Simulation summary

formula, symmetry, case, theory, remark, result
Dy₂O₃, Ia3̄, "Ag incorporated on the Dy sublattice, 8a site, 6-fold coordinated by O, average neighbour distance 2.28 Å, at the chemical potentials giving the lowest formation energy, μ_Ag = 0 eV and μ_Dy = -7.83 eV referenced to the elements", r2SCAN with HSE06 band edges, the guest's 4f shell is frozen; not checked against measurements, formation energy with Fermi level in mid gap 1.64 eV
oxygen vacancy (V_O) close to the interface between amorphous HfO₂ and amorphous InGaZn₄O₇, -, 0.6 Å into the a-InGaZn₄O₇ from interface 1, DFT (r2SCAN), one site in one model; one charge is only metastable; the defect moves or rebonds away from this site; a lower state of another sort isn't counted; a lower structure may be missing; the same calculation in HSE06 missed its lab check, transition level above valence band of amorphous InGaZn4O7 (+2/+1) 2.68 eV
V_N–F complex near the Si₃N₄/polar GaN interface, -, "d = 3.9 Å into GaN, interface 1: Ga-polar GaN(0001)/Si₃N₄", DFT (r2SCAN), one site in one model; a metastable level in HSE06; the same calculation in HSE06 missed its lab check, transition level above valence band of GaN (+2/+1) 2.06 eV; transition level above valence band of GaN (+1/0) 1.84 eV
monoclinic HfO₂(1̄11) hydroxylated to 2.3 bridged and 2.3 terminal OH groups/nm², -, "N atom (bonded to 2 C and Al) of intact adsorbed Al(NMe2)3, at a coverage of 0.76/nm²", r2SCAN on r2SCAN+rVV10 geometries, -, "Bader charge of N (ground state) -1.47 e; Bader charge of N (with the core hole, counting its charge) -1.29 e; adsorbate's gain of Bader electrons with the core hole (which overstates the charge transfer) 0.14"
Fd-3m Ge_(1−x)Se_x with x = 0.781% (3.4×10²⁰ substitutional Se atoms per cm³), -, "neutral dopants arranged periodically, fixed undoped r2SCAN cell, without spin-orbit interaction, E_c evaluated at L", DFT (r2SCAN), not checked against measurements; the band edge that is followed isn't the host's outermost in this method, theoretical band gap of the undoped host 0.448 eV
hydroxyl-terminated bixbyite In₂O₃(111) with 3.4 bridging OH groups per square nanometer, -, "surface In atom (bonded to 5 O, and to O of the adsorbate; 1.4 Å below the adsorbate-free surface's top heavy atom; one of 2 alike) beside the adsorbed product of the step OH* + HCOOH → O2CH* + H2O, at a coverage of 0.56/nm²", PBEsol ΔSCF on r2SCAN+rVV10 geometries, the product may have lower forms, core-level In 3d5/2 binding-energy shift (relative to the substrate's own line) 0.15 eV
solid Ti(C3H9SSi)2(C5H5)2 (C3H9SSi has SMILES C[Si](C)(C)[S-]), -, "molecular solid crystallizing in P21/c, primitive cell containing 8 formula units", rev-vdW-DF2, this method missed its lab check on differences between like compounds; this functional's sublimation energies depend on the pseudopotentials, static sublimation energy (no vibrations) 140.9 kJ/mol; sublimation enthalpy at 298 K (estimated as the static energy minus 2RT) 135.9 kJ/mol; energy to separate the crystal into unrelaxed molecules 145.8 kJ/mol; energy change of a free molecule on relaxing from its shape in the crystal -4.9 kJ/mol
amorphous In-Ga-Zn oxide (In:Ga:Zn = 3:1:2), -, "O atom (bonded to 3 In and 1 Zn; 3.34 Å from the defect) at an O vacancy (charge +2; the missing O was bonded to 2 In and 1 Zn; nearest metals Zn at 2.2 Å, In at 2.3 Å, In at 2.4 Å, Zn at 2.7 Å and In at 3.0 Å)", HSE06 on r2SCAN geometries, such values missed their lab check; a learned potential made the glass; includes a lasting rearrangement of the glass, quadrupole coupling C_Q of ¹⁷O -2.47 MHz
amorphous In-Zn-O with In:Zn = 2:1, -, "In atom (bonded to 5 O; 2.61 Å from the defect) at interstitial H (charge +1; as a hydroxyl; nearest metals In at 2.6 Å, In at 2.7 Å, In at 2.7 Å, Zn at 2.8 Å and In at 2.9 Å)", LAK on r2SCAN geometries, "such values missed their lab check, which had only other elements; a learned potential made the glass; includes a lasting rearrangement of the glass", quadrupole coupling C_Q of ¹¹⁵In 147 MHz
4H-SiC, -, "Ta incorporated on the Si sublattice, 4H polytype, charge -1, spin 1, on the quasi-cubic site of Si, about C3v symmetry, nucleus: Si with 4 C at 1.84 to 1.92 Å, 2.89 Å from the atom with the most spin, mean of 3 alike", r2SCAN on HSE06 geometries, the isotropic part lacks core polarization, isotropic ²⁹Si hyperfine coupling a -27.2 MHz; axial ²⁹Si hyperfine coupling b (A∥ = a + 2b) -0.55 MHz
reaction Ru(hfac)2(CO)2(g) + 11 Zn(C2H5)2(g) → Ru(s) + 11 Zn(g) + 25 C2H4(g) + 6 CO(g) + 12 HF(g), -, hfac: hexafluoroacetylacetonate, ωB97M(2) with measured sublimation enthalpies, the same calculation in ωB97M-V missed its lab check, reaction enthalpy at 298 K 21.57 eV
NiSi₂, Fm3̄m, "N–vacancy complex (Nᵢ–Vac_Si), in a hole beside the vacant site", PBEsol + defect scattering theory, not checked against measurements; the real crystal may never be dilute in its defects, residual resistivity in the dilute limit 33.0 μΩ cm per at.%
ZrAl3, I4/mmm, "(101) surface, D023 structure, 15.6 Å slab, relaxed in the 1×1 cell, cut between atomic planes 0.49 Å apart, with Al outermost on both sides, on one of the slab's two faces, for the outermost Al atom", DFT (r2SCAN), -, outward displacement from the bulk site (the lower of its 2 distinct values) -0.12 Å; outward displacement from the bulk site (the higher of its 2 distinct values) 0.04 Å; lateral displacement from the bulk site (the lower of its 2 distinct values) 0.24 Å; lateral displacement from the bulk site (the higher of its 2 distinct values) 0.71 Å; Bader charge (the lower of its 2 distinct values) -0.43 e; Bader charge (the higher of its 2 distinct values) -0.13 e
the aqueous half-reaction [Ce(SO4)(H2O)7]²⁺ + e⁻ ⇌ [Ce(SO4)(H2O)7]⁺, -, "ligand, in any protonation state: sulfate", ωB97M-V/SMD//B3LYP-D4 with 12 explicit outer waters, the method's mean absolute error on like measurements is 0.19 V, standard reduction potential vs SHE 2.02 V
gaseous Ti(C5Me5)H2, -, name: dihydrido(pentamethylcyclopentadienyl)titanium, ωB97M-V//ωB97X-D3(BJ), not checked against measurements, adiabatic ionization energy 6.58 eV
"undercoordinated Si atom (two bonds to O, one to Si, one dangling) near the boundary between SiO₂ and the (110) surface of Si₀.₇₅Ge₀.₂₅ strained to a Si substrate", -, "1.4 Å into the amorphous SiO2 from interface 1, total charge 0, reaction: Si-H + NH3 → Si-NH2 + H2", HISS, "one path at one site in one model; an end point may not be fully relaxed; more than one step, with one saddle converged; not checked against measurements", reverse barrier 0.91 eV
an O vacancy near the interface of amorphous La2O3 on amorphous SiO2, -, "5.8 Å into the amorphous La2O3 from interface 2, at a site bonded to 3 La, Fermi level at the VBM of amorphous La2O3, against O2 molecules", HISS, one site in one model; not checked against measurements, formation energy (charge +1) 1.36 eV; formation energy (charge 0) 6.17 eV
solid Cr(C8H12BN)(CO)3 (C8H12BN has SMILES C1=CB2CCCCN2C=C1), -, "molecular solid crystallizing in P21/c, primitive cell containing 4 formula units", PBE0-D4//rev-vdW-DF2, "the same calculation in rev-vdW-DF2 missed its lab check on differences between like compounds; melting and decomposition are ignored; this method overstates metal-organics' vapor pressures, on average over tenfold", log10 of the vapor pressure in Pa (25 °C) -1.6; log10 of the vapor pressure in Pa (100 °C) 2.0; log10 of the vapor pressure in Pa (150 °C) 3.7; log10 of the vapor pressure in Pa (200 °C) 5.0; sublimation temperature at a vapor pressure of 1 Torr 376 K
"AlN:Mg,Mo (37.5 and 12.5 cat%, respectively), layered hexagonal structure with the layers fixed flat", -, "zero pressure, one Al₂₄Mg₁₈Mo₆N₄₈ SQS", r2SCAN+rVV10, "not checked against measurements; an electronic state is unsure; a structure has almost no gap, so the k-mesh may be too coarse; a structure wasn't relaxed in its final electronic state; sensitive to the k-mesh or electronic state", energy relative to the wurtzite phase 13.1 meV per formula unit
clean RuO₂(110) surface, -, "ordered monolayer of the phosphonic acid C18H39O3P (R-PO(OH)2 → RPO3H* + H*, R = octadecyl, H* on a surface anion)", r2SCAN+rVV10 on rev-vdW-DF2 geometries, "not checked against measurements; r2SCAN+rVV10's magnetism here may be an artefact; a small difference, which magnifies errors; at one density or more, a proton has passed between the heads, so the equation gives their average form; at one density or more, without spin, though the layer may be magnetic", "reaction energy per added molecule (on going from 2.55 to 3.40 per nm², negative if favourable) -3.2 eV"
amorphous In-Ga-O with In:Ga = 3:1, -, "O atom (bonded to 4 In; 3.80 Å from the defect) at an O vacancy holding one H (charge -1; as H on metal; the missing O was bonded to 4 In; nearest metals In at 1.7 Å, In at 2.3 Å, In at 2.4 Å, In at 2.7 Å and In at 3.2 Å)", DFT (r2SCAN), "such values missed their lab check; a learned potential made the glass; it may ionize in a larger cell; metals trap two of the electrons, and in HSE06 such forms are almost never as stable as charge +1; the sign means little, as η is near 1", quadrupole coupling C_Q of ¹⁷O -2.54 MHz; field-gradient asymmetry η 0.90
"bare Si0.5Ge0.5(100), with buckled dimers (p(2×2))", -, "Zr atom (bonded to 4 Cl, and to 2 Ge of the surface) of intact adsorbed ZrCl4, coverage 0.82 per nm²", r2SCAN ΔSCF on r2SCAN+rVV10 geometries, "its lab check passed, but had no case like this; one random arrangement of the alloy; its calibration, in a metal, may not carry over; less sure, as electrons probably drifted into a level that the hole pulls down; less sure for a transition metal in a compound", "core-level Zr 3d5/2 binding energy (from the vacuum level of the adsorbate-free surface, calibrated to one measured line) 186.62 eV"
amorphous InGaZnO₄ slab bearing 6.9 OH per square nanometer of surface, -, "band of the antisymmetric Mo-O stretch of O bonded to Ga and Mo (mixed with the Ga-O stretch of O bonded to Ga and Mo; one mode per cell) at the reacting site after the step O-H* + O-MoO2Cl* → (O)2MoO2* + HCl (earlier: MoO2Cl2 binds at O-H and loses Cl as HCl), simulation cell of 1.2 nm²", rev-vdW-DF2, "one small patch, and a learned potential made the glass; the product may have lower forms", mean length of the stretching bonds 1.859 Å
"Ti(OiPr)4 adsorbed on fluorinated monoclinic ZrO2(-111), with 18.0 F per nm²", -, molecularly adsorbed at 0.56 per nm², r2SCAN+rVV10, "the surface is metastable, as it has a lower form; a bond of the surface opens", deformation energy of the surface 1.66 eV; deformation energy of the adsorbate 1.37 eV; interaction energy of the deformed adsorbate and surface -5.42 eV; nonlocal dispersion term of the adsorption energy -0.98 eV
decomposition of surface-bound HCOOH to surface-bound CHOH and O on Mo(321) with 9.0 coadsorbed CO per nm², -, A = 1.11 nm², rev-vdW-DF2, "this method missed its lab check on clean surfaces' barriers; the surface itself rearranges; the layer has a lower arrangement that the search missed; the barrier may be too high, as the path starts above the reactants' lowest state; the layer rearranges into a higher form than its reference, and a lower one may exist; the search may have missed a lower arrangement of the layer", activation barrier from the adsorbed reactant 0.59 eV
reaction SiH₃CH₃* → CH₃* + SiH₃* on Si-terminated tetragonal WSi₂(112) precovered with 18.5 W per nm², -, A = 1.24 nm², harmonic transition-state theory on r2SCAN+rVV10//rev-vdW-DF2, "the same calculation in rev-vdW-DF2 missed its lab check on clean surfaces' barriers; the layer is metastable; only an estimate, as no saddle converged; further bonds break past the saddle", log10 of the reaction probability per collision from the gas (300 °C) 0.0
Al(CH₃)F₂* dissociation to Al(CH₃)F* + F* at the (111) surface of platinum, -, -, rev-vdW-DF2, -, Al-F distance in the transition state (breaking bond) 3.00 Å; magnitude of the transition state's imaginary frequency (rigid slab) 37 cm-1; net Bader charge on the adsorbate in the transition state 0.73 e; zero-point correction to the forward barrier -0.02 eV
isolated Nb atom on substrate-free 1T-HfSe₂ single layer with a cross-layer Se vacancy pair on nearest-neighbour top and bottom sites, -, -, r2SCAN+rVV10, this method missed its lab check; the empty opening is metastable, "binding energy (at its deepest site, against the free atom, positive if bound) 5.01 eV; energy relative to the free atom (at the transition state for passing through) -3.65 eV; energy relative to bulk Nb (at its deepest site) 1.75 eV; energy relative to bulk Nb (at the transition state for passing through) 3.11 eV; energy relative to an adatom on the pristine sheet (at its deepest site) -0.96 eV; energy relative to an adatom on the pristine sheet (at the transition state for passing through) 0.41 eV"
"the aqueous cleavage of the Si-O bond of SiF-O at a corner of the cube Si8O12, whose other corners bear H (a cluster model of SiO2) by water", -, "3 further explicit waters, in pure water, associative path", ωB97M-V/SMD//B3LYP-D4, this method missed its lab check, "Gibbs energy of the reactant complex relative to the separated reactants (25 °C) 22.6 kJ/mol; Gibbs energy of the intermediate relative to the separated reactants (adduct, 25 °C) 48.9 kJ/mol; Gibbs energy of the second transition state relative to the separated reactants (Si-O breaks and 2 H transfers, 25 °C) 65.2 kJ/mol; Gibbs energy of the product complex relative to the separated reactants (25 °C) 16.7 kJ/mol"
bare β-Ga2O3(010), -, "N atom (in C4H12N2Si; bonded to 2 C and Si, and to Ga of the surface) of reacted SiH(NMe2)3 (split into C4H12N2Si (on Ga and O), H (on Ga) and C2H6N (on Ga)), coverage 0.73 per nm²", r2SCAN on r2SCAN+rVV10 geometries, "the surface is metastable, as it has a lower form; other products may be lower", "Bader charge of N (ground state) -1.47 e; Bader charge of N (with the core hole, counting its charge) -1.31 e; adsorbate's gain of Bader electrons with the core hole (which overstates the charge transfer) 0.26"
gas-phase ion-pair formation e⁻ + TiCl3(hmds) → TiCl3⁻ + hmds⁺ (rearranged) + e⁻, -, hmds: bis(trimethylsilyl)amido, ωB97M-V//ωB97X-D3(BJ), not checked against measurements; far from the other functionals, thermochemical threshold energy at 0 K 6.95 eV
amorphous In-Zn-O with In:Zn = 1:2, -, "Zn atom (bonded to 5 O; 3.84 Å from the defect) at an O vacancy (charge 0; the missing O was bonded to 2 In and 2 Zn; nearest metals Zn at 1.7 Å, In at 2.1 Å, In at 2.1 Å, Zn at 2.7 Å and Zn at 3.3 Å)", LAK on r2SCAN geometries, such values missed their lab check; a learned potential made the glass; it may ionize in a larger cell, quadrupole coupling C_Q of ⁶⁷Zn 25.9 MHz